Simulation summary

Task: estimate the r2SCAN+rVV10 result for a hexagonal Pt2B(0001)/monoclinic HfZrO4(102) [ferroelectric hafnia (210)] stack (remark: this method failed a lab check: work of separation).
Answer: ideal work of separation (W_sep) 1.38 J/m^2

Q: What does r2SCAN+rVV10 give for a face-centered cubic Pb(111)/h-YInO3(11-20) stack (remark: this method failed a lab check: work of separation)?
A: The ideal work of separation (W_sep) is 0.798 J/m^2.